DFT (PBEsol) predicts that AlN3ScY (Imm2) has an E_f of -1.59 eV/atom.
PET-OMat-S (machine-learned potential) predicts that Cu7In (Fm-3m) has an E_f of 0.04 eV/atom.
DFT (PBEsol) predicts that Co2HfIn3Ni2 (P-4m2) has an E_f of -0.18 eV/atom.
r2SCAN+rVV10 predicts that TlTaO4 (P2/c) (remark: doubtful: it includes the strain energy of another functional's geometry) has an E_f of -2.23 eV/atom.